DFT (r2SCAN) gives Ta2Mo2C3 [R-3m] (rich: C) an E_surf for the lowest-energy termination of the most easily formed face in the C-rich limit of 1.85 J/m² and an electron work function for the energetically most favorable surface orientation and termination in the carbon-rich limit of 3.87 eV.

DFT (r2SCAN) gives the lanthanum hafnium nitride LaHf15N8 [Imm2] a volume of 15.9 Å^3/atom.

DFT (r2SCAN) predicts that the zirconium titanium oxide ZrTi2O6 [Pbcn] has a Wulff-averaged surface energy of 1.19 J/m², an area fraction of the dominant facet family in the Wulff shape of 55 %, a Wulff shape flatness of 1.22, an elongation of the equilibrium crystal shape of 1.07, an ECS sphericity of 0.93 and a formation energy of a 5 nm nanoparticle of -3.364 eV/atom.

DFT (r2SCAN) gives Co3Ga2 intermetallic [P4/mmm] a mass density of 9.06 g/cm3, an E_compound − E_competing phases of 18 meV/atom, an E_coh of 4.08 eV/atom and a total density of states (TDOS) at E_F of 0.51 per eV per atom.

r2SCAN+rVV10 gives the (010) surface of C4P2F12 [P21/c] a surface energy of 0.11 J/m².

DFT (r2SCAN) gives Cu2O(SeO3) [P2_1/c] a ΔH_f of -0.79 eV/atom.

r2SCAN+rVV10 gives a neutral vacancy on the Ga sublattice in ordered GaSe0.5S0.5 [R3m] a vacancy-induced change in total magnetic moment of 0.52 μB.

DFT (r2SCAN) predicts that HfMoC2 [R3m] has a mass density of 10.86 g/cm3, an E_compound − E_competing phases of 103 meV/atom, an E_coh of 7.33 eV/atom and a total density of states (TDOS) at E_F of 0.02 per eV per atom.

r2SCAN+rVV10 predicts that ZrGeTe3 [Pnma] has a K_0 of 22 GPa.

r2SCAN+rVV10 predicts that GdRhZn intermetallic [Pnma] has a mass density of 9.65 g/cm3, an E_compound − E_competing phases of -28 meV/atom, an E_coh of 4.63 eV/atom and a total density of states (TDOS) at E_F of 0.46 per eV per atom.

RPBE predicts that a (010)-oriented surface of LuNiGa2 intermetallic [Cmcm] (remark: on (010)) has a RPBE energy barrier for dissociative chemisorption of CO2(g) of 0.00 eV.

r2SCAN+rVV10 predicts that a (01-15)-oriented surface of ordered Ga0.5Al0.5Sb0.5As0.5 [R3m] has a surface energy of 0.89 J/m².

r2SCAN+rVV10 predicts that a (110)-oriented surface of stannite-type Cu2ZnGeTe4 has a surface energy of 0.54 J/m².

DFT (r2SCAN) predicts that a (0001)-oriented surface of calcium copper sulfide CaCu3S3 [R-3] has a surface energy of 0.35 J/m².

a search for surface states (r2SCAN) predicts that OsSbTe [P2_1/c] (face: (1 0 0)) has a calculated energy range of the band gap covered by surface states of 0.97 eV.

r2SCAN+D4 gives Nb2WSe2S4 [Cm] a K_0 of 49 GPa.

G0W0 with the Bethe-Salpeter equation (from r2SCAN) gives the bismuth scandium oxide Bi3ScO6 [R-3] (remark: estimated for the indirect exciton, with the direct one at 3.61 eV) a calculated G0W0+BSE optical gap of 3.46 eV.

DFT (r2SCAN) gives a (0001)-oriented surface of SrTa2O3(PO4)2 [R-3m] (remark: may be polar) a surface energy of 2.07 J/m².

DFT (r2SCAN) gives WMn8Ni9Al18 [C2/m] a shear modulus of 79 GPa and a Young's modulus (Y) of 197 GPa.

the study of a defect (r2SCAN, along one configuration coordinate) predicts that an As dopant on an O site in scandium oxide Sc2O3 [R-3c] has a defect luminescence FWHM at 300 K of 0.63 eV and a HR factor of the defect of 16.9.

DFT (r2SCAN) gives W3Ga2 intermetallic [P4/mbm] a mass density of 15.22 g/cm3, an E_coh of 5.60 eV/atom and a total density of states (TDOS) at E_F of 0.524 per eV per atom.

DFT (r2SCAN) predicts that a neutral vacancy on the Sr sublattice in SrMg2 Laves phase has a vacancy-induced change in total magnetic moment of 0.00 μB.

DFT (r2SCAN) predicts that Ti4ZnGa3 intermetallic [Fmmm] has a K_0 of 127 GPa.

hybrid DFT (HSE06) gives ordered Mg0.5Zn0.5SnO3 [R3] a calculated energy band gap of 3.85 eV.